Simulation summary

kesterite Cu2ZnGeS4 (space group I-4)
functional: a photovoltaic cell's simulation (drift-diffusion, with HSE06's gap and AMSET on r2SCAN's bands)
photovoltaic efficiency η in sunlight: 15.44 %
J–V curve fill factor under solar irradiation: 84 %
Jsc/Pin under sunlight: 149 mA/W
PV cell open circuit voltage under solar irradiation: 1.24 V

orthorhombic Rb2S3 (space group Cmc21)
functional: a photovoltaic cell's simulation (drift-diffusion, with HSE06's gap and AMSET on r2SCAN's bands)
photovoltaic efficiency η in sunlight: 4.99 %
J–V curve fill factor under solar irradiation: 69 %
Jsc/Pin under sunlight: 47 mA/W
PV cell open circuit voltage under solar irradiation: 1.54 V